DFT results

a-InGaZnO4 obtained at a quenching rate of 3 K ps⁻¹, H atom (neighbours Zn at 1.76 Å (which has 4 O), In at 1.98 Å (6 O), Zn at 2.12 Å (4 O); nearest O at 2.52 and 2.56 Å) at interstitial H (charge -1; as H on metal; nearest metals Zn at 1.8 Å, In at 2.0 Å, Zn at 2.1 Å, Ga at 3.1 Å and Ga at 3.4 Å) by HSE06 on r2SCAN geometries (remark: such values missed their lab check, which had only other elements; a learned potential made the glass; usually not the lowest form at this charge; includes a lasting rearrangement of the glass) => nuclear quadrupole coupling constant C_Q of ²H 0.029 MHz, asymmetry ηQ of the quadrupole coupling tensor 0.70